## FMg2N [I41/amd, no. 141], P dopant on a N site, 1 in 10
DFT (PBEsol) results
substitutional energy: 2.37 eV

## Al2In4NP5 [Pm, no. 6], Sn dopant on a P site (site 4 of 5), 1 in 10
r²SCAN+D3(BJ)-ATM results
remark: doubtful
substitutional energy: 2.35 eV

## intermetallic RuCo2PtAl4 [C2/m, no. 12], Ni dopant on a Co site, 1 in 8
HSE06 hybrid DFT results
substitutional energy: -0.45 eV

## Ta2CrC3 [P-3m1], Nb substituting for Cr, 1 in 8
DFT (PBEsol) results
substitutional energy: -1.27 eV

## intermetallic ScZnIn [P31m, no. 157], Mg dopant on a Zn site (next to 3 In and 6 Sc), 1 in 9
PET-MAD-S 1.6 (machine-learned potential) results
substitutional energy: 0.65 eV

## yttrium tungsten nitride YWN3 [Pm, no. 6], P dopant on a N site (site 2 of 3), 1 in 21
r2SCAN meta-GGA results
substitutional energy: 2.00 eV

## intermetallic La12AgAl3 [P4/mmm, no. 123], Ge dopant on an Al site (site 2 of 2), 1 in 6
HSE06 hybrid DFT results
substitutional energy: -0.77 eV

## intermetallic Ag7Cu2 [P-3m1, no. 164], Pt dopant on an Ag site (site 2 of 4), 1 in 28
HSE06 hybrid DFT results
remark: doubtful: it includes the strain energy of another functional's geometry
substitutional energy: -0.47 eV

## francium scandium selenide FrScSe2 [P63/mmc, no. 194], Cs dopant on a Fr site, 1 in 8
BEEF-vdW results
remark: doubtful: it includes the strain energy of another functional's geometry
substitutional energy: -0.22 eV

## Ge2Si [C2221], P substituting for Ge (site 2 of 3), 1 in 32
r2SCAN meta-GGA results
substitutional energy: 0.46 eV

## L12 Pt3Sn [Pm-3m], Sb substituting for Sn, 1 in 8
r²SCAN+SOC results
substitutional energy: 1.01 eV

## magnesium bismuth oxide MgBi2O6 [P42/mnm, no. 136], S dopant on an O site (site 1 of 2), 1 in 24
SevenNet-l3i5 (machine-learned potential) results
substitutional energy: 2.31 eV

## intermetallic Ca3Cu2 [P4/mbm, no. 127], Na dopant on a Ca site (6-fold site), 1 in 18
rev-vdW-DF2 results
remark: doubtful: it includes the strain energy of another functional's geometry
substitutional energy: 0.68 eV

## AsIn6P5 [Pmm2, no. 25], Al dopant on an In site (site 4 of 4), 1 in 12
HSE06 hybrid DFT results
remark: doubtful: it includes the strain energy of another functional's geometry
substitutional energy: -0.65 eV

## manganese hafnium fluoride MnHfF6 [Fm-3m, no. 225], Ta dopant on a Hf site, 1 in 4
r²SCAN+rVV10 results
remark: doubtful: the run may have ended in a false, metastable or unconverged electronic or spin state
substitutional energy: 4.56 eV

## hafnium niobium aluminum carbide Hf3NbAl2C2 [P3m1, no. 156], Ge dopant on an Al site (next to 6 Al, 3 Hf and 3 Nb), 1 in 8
PET-OMat-S (machine-learned potential) results
substitutional energy: -0.40 eV